DFT results

compound & space group & theory & shear modulus (VRH average) [GPa] & E_Hill [GPa] & alloy formation enthalpy from the Pmn21 parent compounds Al₂PAs and Ga₂PAs [meV atom⁻¹] & Poisson's ratio (Hill) & theoretical Vickers hardness (Hv, empirical model) [GPa] & longitudinal sound velocity vl (polycrystalline) [km/s] \\
\hline
Ga₃AlP₂As₂ & Pm, #6 & PBEsol & 46.36 & 116.0 & -0.839 & 0.251 & 7.001 & 5.666 \\